Calculated properties

Calculations on C$_{6}$H$_{10}$O$_{3}$ (space group P3$_{2}$, trigonal) (under an applied pressure of 4 GPa) with rVV10 (remark: without LO-TO splitting) yield a highest zone-center phonon frequency of 3256 cm⁻¹.